Computed values

Within r2SCAN on r2SCAN+rVV10 geometries, an unsupported 3-cation-layer (111) slab cleaved from ferroelectric o-ZrO2 (Pca21) (polar axis c, 1×2 cell, with 1 × (O²⁻ added on the positive face and O²⁻ taken off on the negative face) per 92 Å² cell) (remark: not checked against measurements) is found to have a specific surface energy (mean of both faces) of 1.26 J/m², a total energy relative to the bulk m-phase (P21/c) of 650.3 meV per cation, an E_rel of the parent crystal (reference: bulk monoclinic P21/c) of 50.0 meV per cation, a per-pair energy of adding charges to the surfaces of the bare film (negative means energetically favourable) of -0.356 eV and a ΔE_vac (P+ surface minus P− surface) of 0.12 eV.